crystal & symmetry & theory & calculated smallest valence-to-conduction band separation at the same k-point [eV] & calculated density [g/cm3] & energy above the convex hull of competing phases [meV atom⁻¹] & measured \\
\hline
In$_2$CdSe$_4$ & I$\bar{4}$2m, tetragonal & HSEsol & 1.60 & 5.57 & -24 & In2CdSe4 (P-42m): density = 5.54 g/cm³ (direct experimental density, not x-ray); In2CdSe4 (α, P-42m): smallest direct gap = 1.73 eV (absorption edge) \\